DFT results

Task: estimate the DFT (PBEsol) result for L11 NiCu.
Answer: total magnetic moment per atom 0.04 μB per atom

Task: estimate the DFT (PBEsol) result for Al3 Co1 Cu3 (R3m, rhombohedral) (+2.4% equibiaxial strain in (0001)).
Answer: total magnetic moment per atom 0.08 μB per atom